RPBE on rescaled PBEsol geometries predicts that triangular 10-atom Cu islands on the (111) surface of Cu [Fm-3m] (unreconstructed, one layer high on the crystal's own sites, 6×6 cell, one bounded by A steps (square microfacets) and one by B steps (triangular microfacets)) (remark: not checked against measurements; includes the corners and the periodic images) has an E(A-step island) − E(B-step island) of 61.0 meV and an energy difference between A-step and B-step islands (E_A − E_B) per atomic spacing of perimeter of 4.6 meV.